Calculated properties

crystal	symmetry	case	theory	result
cubic In1 Pt1 Sr1(001)	P2_13, #198	film thickness 3.5 Å	r2SCAN	E_vac − E_F 3.6 eV
Sc3GeTe2	C2/c	(010) surface, 12.0 Å film	PBEsol	near-Fermi-level density of states (DOS, window half-width ≈ 0.2 eV) 0.657 states/eV per atom